With SevenNet-l3i5 (machine-learned potential), we obtain for NaLi2F3 (I4/mmm) a bulk modulus of 54 GPa.
With SevenNet-0 (machine-learned potential), we obtain for ScGa2Al3N6 (C2/m) a bulk modulus of 227 GPa.
With EAM (force field), we obtain for FePt2Ni2 (Imm2) a bulk modulus of 188 GPa.
Calculations on ordered Zn0.5Cd0.25Hg0.25S (P-42m) with PET-OMat-S (machine-learned potential) yield a bulk modulus of 59 GPa.
Calculations on ScAl3O6 (R3) with SevenNet-0 (machine-learned potential) yield a bulk modulus of 203 GPa.
With PET-OMat-S (machine-learned potential), we obtain for ScAuZn (Cmcm) a bulk modulus of 96 GPa.
With GGA-PBEsol, we obtain for KNa2AsO4 (I-42m) a bulk modulus of 43 GPa.
With PET-MAD-S 1.6 (machine-learned potential), we obtain for AlTiCN (R3m) a bulk modulus of 273 GPa.
With MACE-MPA-0 (machine-learned potential), we obtain for Y2TaAsO8 (Cm) a bulk modulus of 145 GPa.
With PET-OMat-S (machine-learned potential), we obtain for ordered Mg0.2Cd0.8Te (I-4m2) a bulk modulus of 34 GPa.
Calculations on TiFeTe (F-43m) with GGA-PBEsol yield a bulk modulus of 163 GPa.
With PET-OMat-S (machine-learned potential), we obtain for RuCo2Ni2Si10 (R3m) a bulk modulus of 152 GPa.
Calculations on ordered SnSe0.4Te0.6 (R-3m) with PET-OMat-S (machine-learned potential) yield a bulk modulus of 40 GPa.
Calculations on PbSnS2 (P4/mmm) (lattice fixed to that of PbSnSe2) with PET-OMat-S (machine-learned potential) yield a bulk modulus of 35 GPa.
With r²SCAN, we obtain for MoCd3 (Pm-3m) a bulk modulus of 116 GPa.
With SevenNet-l3i5 (machine-learned potential), we obtain for SrZrCo4Ge4 (C2/m) a bulk modulus of 122 GPa.
With PET-OMat-S (machine-learned potential), we obtain for Ru2Pd3Si10 (I4/mmm) a bulk modulus of 139 GPa.
With MACE-MPA-0 (machine-learned potential), we obtain for Fe4PtNi3 (Cmmm) a bulk modulus of 182 GPa.
Calculations on HgZn5SeTe5 (P3m1) with Stillinger-Weber (force field) yield a bulk modulus of 53 GPa.
With GGA-PBEsol, we obtain for KAgTe (P4/nmm) a bulk modulus of 26 GPa.
With GGA-PBE, we obtain for gallium antimonide a bulk modulus of 45 GPa. Experiment gives it a bulk modulus of 56.4 GPa (single crystal, 298 K, from single-crystal elastic constants).
Calculations on La2MoO6 (P-31m) with GGA-PBEsol yield a bulk modulus of 160 GPa.
With MACE-MPA-0 (machine-learned potential), we obtain for Sr2ZrRuO6 (P4/mmm) a bulk modulus of 156 GPa.
With PET-OMAD-S (machine-learned potential), we obtain for TaTi2C2N (P-3m1) a bulk modulus of 267 GPa.
Calculations on Cu (Fm-3m) with MACE-MPA-0 (machine-learned potential) yield a bulk modulus of 131 GPa. Experimentally, it has a bulk modulus of 139 GPa (extrapolated to 0 K).
With GGA-PBEsol, we obtain for In3PSb2 (Imm2) a bulk modulus of 49 GPa.
Calculations on Al2MoO6 (P42/mnm) with CHGNet 0.3.0 (machine-learned potential) yield a bulk modulus of 180 GPa.
Calculations on AuAlS2 (P63/mmc) with PBEsol+D3 yield a bulk modulus of 91 GPa.
With PET-OMat-S (machine-learned potential), we obtain for Cd5SSe3Te (Imm2) a bulk modulus of 44 GPa.
Calculations on In5N4As (Imm2) with GGA-PBE yield a bulk modulus of 98 GPa.
With SevenNet-0 (machine-learned potential), we obtain for potassium yttrium tetrafluoride (R-3m) a bulk modulus of 51 GPa.
With MACE-MPA-0 (machine-learned potential), we obtain for CoNi2B3 (C2/m) a bulk modulus of 258 GPa.